Simulation summary

amorphous InGaZnO$_{4}$ generated with a cooling rate of 270 K/ps, Ga atom (bonded to 4 O; 3.50 Å from the defect) at interstitial H (charge -1; as a hydroxyl; nearest metals Zn at 2.6 Å, Zn at 2.7 Å, Zn at 2.8 Å, In at 2.9 Å and In at 3.3 Å) / r2SCAN (remark: such values missed their lab check; a learned potential made the glass; metals trap two of the electrons, and in HSE06 such forms are almost never as stable as charge +1; includes a lasting rearrangement of the glass) / quadrupole coupling C_Q of ⁷¹Ga: -24.0 MHz / field-gradient asymmetry η: 0.54
Ga$_{2}$O$_{3}$ in the amorphous state, Ga atom (bonded to 5 O; 3.05 Å from the defect) at an O vacancy (charge 0; the missing O was bonded to 2 Ga; nearest metals Ga at 1.3 Å, Ga at 1.6 Å, Ga at 3.0 Å, Ga at 3.5 Å and Ga at 3.7 Å) / HSE06 on r²SCAN geometries (remark: such values missed their lab check; a learned potential made the glass; includes a lasting rearrangement of the glass) / quadrupole coupling C_Q of ⁷¹Ga: 23.0 MHz
amorphous phase of In-Ga-Zn-O with 1:3:2 cation stoichiometry, Ga atom (bonded to 4 O; 3.62 Å from the defect) at interstitial H (charge +1; as a hydroxyl; nearest metals Ga at 2.5 Å, Ga at 2.6 Å, In at 2.9 Å, In at 3.3 Å and Zn at 3.5 Å) / LAK on r²SCAN geometries (remark: such values missed their lab check; a learned potential made the glass) / quadrupole coupling C_Q of ⁷¹Ga: -14.9 MHz